- Al3Zr (I4/mmm), interstitial N next to a vacancy of Al, vacancy on the 4d Al site, in a hole beside the vacant site, D023 structure: PBEsol (remark: not checked against measurements) formation energy above that of the most favorable N site, at the Al-rich extreme where the formation energy of a native defect falls to zero 2.11 eV, formation energy above that of the most favorable N site, at the Zr-rich extreme where the formation energy of a native defect falls to zero 0.66 eV, formation energy relative to the most stable N site, at the midpoint of the chemical potential range 1.10 eV